DFT results

We ran HSE06 on r²SCAN geometries on a Zn atom (bonded to 5 O; to 4 O without the defect; 2.65 Å from the defect) at interstitial H (charge -1; as a hydroxyl; nearest metals Ga at 2.6 Å, Zn at 2.6 Å, Zn at 2.7 Å, In at 3.0 Å and Ga at 3.2 Å) in glassy InGaZnO4 (remark: such values missed their lab check; a learned potential made the glass; it may ionize in a larger cell; metals trap two of the electrons, and in HSE06 such forms are almost never as stable as charge +1; includes a lasting rearrangement of the glass) and found that its quadrupole coupling C_Q of ⁶⁷Zn is 29.1 MHz.